Simulation summary

According to DFT (LDA), BST50 (BaSrTi2O6) (P4/mmm) (P4/mmm configuration, 67% heteroatomic pairs) (remark: doubtful: it includes the strain energy of another functional's geometry) has an energy relative to the Fm-3m order of -3.551 meV/atom.